DFT results

Compound	Symmetry	Case	Theory	ΔE_rxn for hydrolytic decomposition yielding H2S [eV per H₂O]
Al2S3	R32	anion: S	vdW-DF3-opt2	-1.10
Mg16Cd7SnSe8S16	Pm	anion: S	HSEsol	-0.24